- phosphorus at a coherent Σ3 (111)[1-10] twin boundary in face-centered cubic copper, Cu-site substitution, solute areal density 1.51 nm⁻²: PBEsol + Landauer transport (remark: the same calculation in r2SCAN missed its lab check on pure metals' clean boundaries; the solute hardly binds there; the solute's site lies off the boundary plane; may not be converged) excess specific resistance relative to the clean boundary 0.124 fΩ m², areal resistance 0.151 fΩ m², ⟨R⟩, average electron reflection probability 14.4 %, G/A (Landauer) 0.9537 ×10¹⁵ S/m²
- TiCl4 adsorbed on Ge(111), with one H on each top Ge atom, coverage 0.80 per nm², intact: RPBE-D3//r2SCAN+rVV10 (remark: not checked against measurements; the gap nearly closes, so it's sensitive to the cell and method) Ead (negative values indicate attraction to the surface) -0.38 eV
- gas-phase SiH4 activation by Ni(PF3)3 through oxidative addition to yield NiH(SiH3)(PF3)3: ωB97X-D3(BJ) (remark: a species has a lower, rearranged form; a species is a high-lying triplet, not what would really form) ΔrS(298 K, 1 bar) -121.2 J/(mol K), ZPE contribution to the enthalpy of reaction -2.0 kJ mol⁻¹
- bare (10-10) surface of wurtzite ZnO, reaction Zn(OCH3)2* + 2 H* (on O) → Zn vacancy holding 2 H + Zn(OCH3)2(g) at a top Zn atom (originally bonded to 3 O), 1.34 nm² surface cell: HSE06-D3(BJ)//r2SCAN+rVV10 (remark: not checked against measurements) desorption energy (E_des) of the etch product 3.68 eV
- gaseous Ru(CO)4(OH2), name: aquatetracarbonylruthenium: ωB97M-V//ωB97X-D3(BJ) ΔE_relax (cation, neutral geometry → cation geometry) -1.09 eV, anion relaxation energy, E(relaxed) − E(at neutral geometry), for an anion in loosely bound fragments -1.01 eV
- wurtzite ZnO with Be on 41.7% of the cation sites, stress-free, one quasi-random Zn28Be20O48 cell, uniform polarization reversal through the layered hexagonal structure: r2SCAN+rVV10 (remark: not checked against measurements) transition-state energy for polarization switching, relative to the initial polar state 223.4 meV per formula unit, end-point energy difference of the switching path (final minus initial) at fixed dopant arrangement 1.2 meV per formula unit, half the switched polarization along c 99.7 μC cm⁻²
- P21/c Hf0.5Zr0.5O2 co-doped with 3.12% Y and 3.12% Gd on the cation sublattice, charge-compensated by vacancies on 1.56% of O sites, 0 GPa, Hf15Zr15YGdO63 quasirandom supercell, single configuration: DFT-r2SCAN (remark: not checked against measurements) ΔE relative to the polar Pca2_1 phase -43.0 meV per formula unit
- monoclinic HfO2 (space group P21/c), Ca on Hf's site, charge -2: DFT-r2SCAN smallest eigenvalue of the on-site force-constant matrix of Ca 12.7 eV/Å², on-site force constant of Ca along the intermediate principal axis 15.1 eV/Å², largest eigenvalue of the on-site force-constant matrix of Ca 16.3 eV/Å²